DFT results

At the DFT-PBEsol level, triclinic Mg4Zr3TiO12 (P-1, triclinic) shows a direction-averaged hole mass mh (harmonic mean) of 0.856 m_0, a GH of 91.45 GPa, a Hill-averaged Young's modulus of 233.7 GPa, a maximum zone-centre vibrational frequency of the computational cell of 748.8 cm^-1, a Poisson's ratio from the Hill-averaged bulk and shear moduli of 0.278 and a speed of sound (longitudinal, polycrystalline) of 8.020 km/s.
According to rev-vdW-DF2, W6S8TeSe3 (Cm) (remark: doubtful) has a direction-averaged hole mass mh (harmonic mean) of 0.872 m_0.